With ωB97M-V/C-PCM//B3LYP-D4, we obtain for the H₃O⁺-assisted aqueous hydrolysis of the Ga-O bond in the Ga silicate cluster Ga(OH)₂(H₂O)-OSi(OH)₃ (extra explicit H2O: 3, etchant: 1 mol/L, reaction type: hydrolysis) (remark: this method missed its lab check; the metal has fewer neighbors than in many solids, so may react far more easily than its film; the metal may hold too few waters; ωB97M-V's barriers on metals are below measured ones; forms with a further bridge, which can be much lower, were left out) a Gibbs free energy barrier at 25 °C (largest rise from the reactants or any preceding minimum) of 43.8 kJ/mol and a log10 of the Eyring rate constant per bond (s⁻¹) at 25 °C and 1 M etchant of 5.1.
With ωB97M-V/C-PCM//B3LYP-D4, we obtain for Al-Sb bond breaking by acid hydrolysis (H₃O⁺, aqueous) in the AlCl₂(H₂O)-SbH₂ cluster model of AlSb (3 explicit H2O added, c(etchant) = 1 mol/L, alternative path other than the lowest found, hydrolysis) (remark: this method missed its lab check; the metal has fewer neighbors than in many solids, so may react far more easily than its film; the metal may hold too few waters; ωB97M-V's barriers on metals are below measured ones) a Gibbs free energy barrier at 25 °C (largest rise from the reactants or any preceding minimum) of 49.2 kJ/mol.